DFT results

- cubic Laves phase Cr2Ta, (111) surface, Ta termination above Cr: r2SCAN work function 4.2 eV
- zincblende aluminum arsenide (space group F-43m), silicon–vacancy defect pair (Si_Al–V_As): HSE06 (remark: Si_Al–v_As(-2) can rearrange into a lower defect; Si_Al–v_As can rearrange into a lower defect; at or just beyond a band edge in HSE06) transition level above valence band (-1/-2) 2.14 eV, transition level below conduction band (-1/-2) -0.04 eV
- BiCa2SrN (space group P4/mmm), substitutional lanthanum on the calcium site (La_Ca): DD-RSH-CAM transition level above valence band (+1/0) 0.83 eV, transition level below conduction band (+1/0) 0.00 eV
- orthorhombic platinum silicide (space group Pnma), dilute-limit Ba incorporation: r2SCAN (remark: it replaces Si; with a chemical potential of -0.44 eV for the replaced atom) heat of solution from its element 2.81 eV